Computed values

substitutional Sn on the Al site at the Σ5(310)[001] symmetric tilt grain boundary of CsCl-type RuAl, 1.18 solute atoms per nm² / DFT (r2SCAN) (remark: not checked against measurements) / segregation energy at the most favourable site relative to the corresponding bulk RuAl site, negative if bound -0.05 eV